Crystal & Space group & Theory & Remark & Result \\
\hline
Ca6SeTeS4 & C2 & HSE06 hybrid DFT & - & maximum phonon frequency at Γ (simulation cell) 269.3 cm^-1; E$_{mix}$ (ref. Ca$_6$SeTe$_5$ and Ca$_6$SeS$_5$, both C2/m) 32.37 meV atom⁻¹ \\
CsKNaAu3Bi2 & R3m & HSE06 hybrid DFT & - & maximum phonon frequency at Γ (simulation cell) 159.8 cm^-1; E$_{mix}$ (ref. CsNa$_2$Au$_3$Bi$_2$ and CsK$_2$Au$_3$Bi$_2$, both R$\bar{3}$m) 11.17 meV atom⁻¹ \\
Cr$_{10}$MnCu & C2/m, no. 12 & DFT (PBEsol) & doubtful: the cells may be in different spin or electronic states, so their differences needn't come from the stated change & maximum phonon frequency at Γ (simulation cell) 367.8 cm^-1 \\
Pb$_4$CdTe$_3$Se$_2$ & C2/m, no. 12 & DFT (PBEsol) & - & maximum phonon frequency at Γ (simulation cell) 130.4 cm^-1 \\
Ac$_2$Lu$_2$Te$_3$S$_3$ & Cm, no. 8 & DFT (PBEsol) & - & maximum phonon frequency at Γ (simulation cell) 295.8 cm^-1; E$_{mix}$ (ref. AcLuS$_3$ and AcLuTe$_3$, both Cmcm) 40.98 meV atom⁻¹ \\
Cs2MgI4 & I4/mmm & PBEsol+D3(BJ) & - & maximum phonon frequency at Γ (simulation cell) 227.1 cm^-1 \\
Mg$_2$Hg$_2$TeSe$_3$ & Fmm2, no. 42 & HSE06 hybrid DFT & - & maximum phonon frequency at Γ (simulation cell) 275.6 cm^-1; E$_{mix}$ (ref. MgHgTe$_2$ and MgHgSe$_2$, both P$\bar{4}$m2) 7.999 meV atom⁻¹ \\
CsRbHBr & R3m, no. 160 & r²SCAN+D3(BJ)-ATM & - & maximum phonon frequency at Γ (simulation cell) 546.0 cm^-1 \\